DFT results

HfSi [No. 62], randomly placed Hf atoms on Si sites, defect-to-lattice-site ratio 6.2:100, corresponding to 12% of the silicon positions; r²SCAN on PBEsol geometries; approximate Hf share of the projected DOS at the Fermi level: 92 %; approximate Si share of the projected DOS at the Fermi level: 8 %
bare Ru(0001), reaction [C2H5S]* + HfCp(NMe2)3 → NMe2* + [C2H5S]Hf(C5H5)(NMe2)2 (HfCp(NMe2)3 = (cyclopentadienyl)tris(dimethylamido)hafnium) at a full inhibitor layer of ethanethiol (bound by EtSH → C2H5S* + ½ H2; 6.3 per nm²), less one molecule per cell,, 1.57 nm² cell; optB88-vdW//r²SCAN+rVV10 (remark: not checked against measurements; from a constrained structure, not a true saddle); ΔE‡ relative to the separated reactants: 3.79 eV; reaction barrier from the adsorbed state: 4.64 eV
gaseous ZrCl2(NH2)⁺, singlet, cation of: amidodichlorozirconium; ωB97X-D3(BJ); zero-point vibrational energy (ZPVE): 0.760 eV; ω_min (harmonic): 77 cm^-1; largest harmonic wavenumber: 3588 cm^-1
[Zn(NH3)3(H2O)3]²⁺ + NH3 = [Zn(NH3)4]²⁺ + 3 H2O (aqueous); PBE0-D3(BJ)/SMD//B3LYP-D4 with 12 explicit outer waters (remark: the same calculation in ωB97M-V/SMD missed its lab check; the method's mean absolute error on like measurements is 2.2 log units); log10 of the association constant at 25 °C: 5.1
dissociation C3H4N2 ⇌ C3H3N2⁻ + H⁺ in water, ligand, in any protonation state: pyrazole; r²SCAN-D4/SMD//B3LYP-D4 with 12 explicit outer waters (remark: the method's mean absolute error on like measurements is 2.0 log units); pK_a at 25 °C: 11.1
amorphous SiO2 with 4.1 OH per nm², bis(ethylcyclopentadienyl)ruthenium adsorbed on a full inhibitor layer of benzotriazole (bound by benzotriazole + OH* → C6H4N3* + H2O; 2.1 per nm²), less one molecule per cell,, 1.45 nm² cell; transition-state theory on ωB97M-V//r²SCAN+rVV10 (remark: not checked against measurements; a better pose may have been missed; one patch of a glass that a learned potential made; the reference layer relaxed to a lower form; the slab has a lower form; with estimated vibrations); Arrhenius E_des for intact molecular desorption at 250 °C: 0.89 eV; log10(k_des/s⁻¹) for molecular desorption at 150 °C: 7.6; log10(k_des/s⁻¹) for molecular desorption at 250 °C: 9.6; log10(k_des/s⁻¹) for molecular desorption at 350 °C: 11.0
otherwise adsorbate-free Si(001)-2×1 at −3.0% in-plane strain, reaction GeH3* → GeH2* + H* (decomposition of an adsorbed fragment; the group's H moves to a surface Si atom that is two bonds from its site, and its Ge atom bonds to a surface Si atom that is bonded to its site) at the two atoms of one dimer (Si-GeH3 and Si-H), cell cross-section 2.22 nm² parallel to the surface; r²SCAN+rVV10 (remark: not checked against measurements; a bare dimer is flat rather than buckled in some state; a state with two lone dangling bonds may have a lower, spin-polarized form); reaction energy: -0.04 eV
tetragonal perovskite BaTiO3, interstitial Ru atom; hybrid DFT (HSE06) (remark: the perfect host is probably unstable at 0 K); minimum Ru–O interatomic distance in charge state +4: 1.89 Å; minimum Ru–O interatomic distance in charge state +3: 1.92 Å; minimum Ru–O interatomic distance in charge state +2: 2.02 Å; minimum Ru–O interatomic distance in charge state +1: 2.08 Å; minimum Ru–O interatomic distance in charge state 0: 2.08 Å
gas-phase reaction SiH3(NMe2) + HF → SiH2F(NMe2) + H2; PBE0-D3(BJ); magnitude of the imaginary vibrational frequency at the first-order saddle point: 997 cm^-1; F···H separation in the TS structure for the bond undergoing scission: 1.223 Å; Si···H separation in the TS structure for the bond undergoing scission: 1.734 Å; internuclear distance of the partially formed H-H bond in the activated complex: 0.956 Å; TS Si-F bond distance (bond being made): 1.987 Å
β-Ga2O3 [No. 12], Ga vacancy, Ga site in a shell of 4 O, mean radius 1.84 Å, charge states -2 and -3 with net moments of 1 μB and 0 μB respectively, the -3 state being metastable; HISS + one-dimensional multiphonon theory with HSE06 coupling (remark: one charge is never the lowest (negative U); an unsure charge correction; the host also self-traps holes; from an extrapolated curve; other routes probably dominate; near or past the s-wave limit, so it only shows fast capture; such values missed their lab check badly, and real capture can be far faster); direct NMP hole capture cross section, 300 K, charge state -3: 3.6e-18 cm²
V_O filled by one H in low-density amorphous InGaZnO4 (mass density 4.75 g/cm³); DFT (r2SCAN) (remark: a learned potential made the glass; not checked against measurements; the RPA puts such levels lower in energy; some of its traps are shallow in r2SCAN, and may ionise in a larger cell); SD of the (+1/-1) CTL over sites: 0.25 eV; SD of the (+1/-1) CTL over sites, with any downhill hop taken in both charge states: 0.26 eV
interstitial carbon just below the rhodium (100) surface, 1.7 × 10¹⁴ C atoms/cm², most stable position in the 2.15–4.3 Å depth range; rev-vdW-DF2; largest shift in a host atom's position: 0.17 Å; host deformation energy: 0.59 eV